r2SCAN on HSE06 geometries predicts that Ca on Ga's site next to In on Ga's site in wurtzite GaN [P63mc] (charge 0, spin 1/2, about C1 symmetry, nucleus: Ga with 4 N at 1.92 to 1.98 Å, 1.98 Å from the atom with the most spin) has a nuclear quadrupole coupling constant (NQCC) of gallium-69 of 22.0 MHz and a spin density integrated over the atom's Voronoi cell of -0.006 electrons.